First-principles data

The (001) surface of In2Te (C2/m) (12.4 Å film) was studied in mBEEF (remark: doubtful), where its work function equals 4.46 eV.